{"formula": "MgIn2Te4", "sg": "I-4, no. 82", "case": "(103) slab", "xc": "r²SCAN", "surface energy per unit area [J/m2]": 0.41}
{"formula": "Pt6Si5", "sg": "P21/m", "case": "(001) surface", "xc": "r²SCAN", "surface energy per unit area [J/m2]": 1.56}
{"formula": "In2SeS", "sg": "P3m1", "case": "(11-20) surface", "xc": "r2SCAN+rVV10", "remark": "perhaps lowered by a distortion", "surface energy per unit area [J/m2]": 0.36}
{"formula": "V3Re", "sg": "Fm-3m, no. 225", "case": "(331) slab", "xc": "r²SCAN", "surface energy per unit area [J/m2]": 3.13}
{"formula": "BeGeN2", "sg": "Pna21, no. 33", "case": "(210) slab", "xc": "r²SCAN", "remark": "may be polar", "surface energy per unit area [J/m2]": 2.32}
{"formula": "Sr4BiNTe", "sg": "I4mm, no. 107", "case": "(001) slab", "xc": "r2SCAN+rVV10", "surface energy per unit area [J/m2]": 0.45}
{"formula": "PbMn2Cl6", "sg": "P-31m, no. 162", "case": "(10-12) slab", "xc": "r2SCAN+U+rVV10", "surface energy per unit area [J/m2]": 0.38}
{"formula": "Rb2OsO2F4", "sg": "I4/mmm, no. 139", "case": "(101) slab", "xc": "r2SCAN+rVV10", "surface energy per unit area [J/m2]": 0.19}
{"formula": "Pb2GeTeSe2", "sg": "P3m1", "case": "(10-11) surface", "xc": "r2SCAN+rVV10", "surface energy per unit area [J/m2]": 0.40}
{"formula": "Zr3NbC", "sg": "C2/m, no. 12", "case": "(100) slab", "xc": "r²SCAN", "surface energy per unit area [J/m2]": 1.90}
{"formula": "CuSiON", "sg": "Pmc21, no. 26", "case": "(001) slab", "xc": "r²SCAN", "remark": "may be polar", "surface energy per unit area [J/m2]": 1.87}
{"formula": "ZnSc2O4 spinel", "case": "(100) slab", "xc": "r²SCAN", "remark": "may be polar", "surface energy per unit area [J/m2]": 1.73}